monoclinic Y5ScN6 (C2/m), substitutional Co on the Sc site | HSE | (0/-) charge transition level above the VBM: 0.13 eV | (0/-) charge transition level below the CBM: 0.93 eV
rhombohedral tellurium trioxide (TeO3) (R-3c), substitutional Ni on the Te site | HSE | (4+/3+) charge transition level above the VBM: 0.29 eV | (4+/3+) charge transition level below the CBM: 2.64 eV
rhombohedral PbSnTe2 (R3m), substitutional F on the Te site, Wyckoff position 3a (0, 0, 0.77) | HSE | (+/-) charge transition level above the VBM: 0.31 eV | (+/-) charge transition level below the CBM: 0.22 eV
t-zirconia, Zr self-interstitial | r2SCAN with HSE06 band edges (remark: further charges may be stable) | (4+/2+) charge transition level above the VBM: 3.74 eV | (4+/2+) charge transition level below the CBM: 1.97 eV
hexagonal antiperovskite Ba3SbN (P63/mmc), Ba-site vacancy | HSE | (2+/+) charge transition level above the VBM: 0.35 eV | (2+/+) charge transition level below the CBM: 1.08 eV
Sm3Au3Bi4 (I-43d), Ba on Au's site | HSE (remark: 4f levels left out) | (+/-) charge transition level above the VBM: 0.63 eV | (+/-) charge transition level below the CBM: 0.14 eV
cubic indium phosphide (F-43m), Al in an interstitial position | HSE | (3+/2+) charge transition level above the VBM: 0.74 eV | (3+/2+) charge transition level below the CBM: 0.67 eV | (2+/+) charge transition level above the VBM: 1.13 eV | (2+/+) charge transition level below the CBM: 0.29 eV | (+/0) charge transition level above the VBM: 1.42 eV | (+/0) charge transition level below the CBM: 0.00 eV
Hg(NO3)(OH) (P21/c), H vacancy | HSE | (+/0) charge transition level above the VBM: 1.34 eV | (+/0) charge transition level below the CBM: 2.44 eV | (0/-) charge transition level above the VBM: 1.47 eV | (0/-) charge transition level below the CBM: 2.31 eV